Simulation summary

crystal	space group	system	theory	energy relative to the unstrained structure [meV per atom]	shear stress [GPa]
ordered PbSe0.25S0.25Te0.5	P4/mmm, No. 123	+4.5% shear deformation between [001] and [110]	GGA-PBEsol	2.521	0.633